Calculated properties

anatase (titania), Cu replacing Ti, charge -1, spin 1, about D2d symmetry, nucleus: Cu with 6 O at 1.96 to 1.99 Å, part of the defect and with the most spin | HSE06 hybrid DFT (remark: transition-metal guests' couplings missed their lab check; much of the isotropic part may be the PAW potential's error; the orbital term is left out, and may be large) | principal ⁶³Cu hyperfine value (smallest in size) -262 MHz | principal ⁶³Cu hyperfine value (middle in size) -262 MHz | principal ⁶³Cu hyperfine value (largest in size) -289 MHz | core-polarization part of the isotropic ⁶³Cu hyperfine coupling -169 MHz
alpha-quartz silicon dioxide (P3221), complex of B replacing Si and a Cu interstitial defect, charge +1, spin 1/2, about C1 symmetry, nucleus: Cu with 3 O at 1.84 to 2.00 Å and 1 B at 2.53 Å, part of the defect and with the most spin | HSE06 hybrid DFT (remark: transition-metal guests' couplings missed their lab check; much of the isotropic part may be the PAW potential's error; the orbital term is left out, and may be large) | principal ⁶³Cu hyperfine value (smallest in size) 54.0 MHz | principal ⁶³Cu hyperfine value (middle in size) 482 MHz | principal ⁶³Cu hyperfine value (largest in size) -527 MHz | core-polarization part of the isotropic ⁶³Cu hyperfine coupling -228 MHz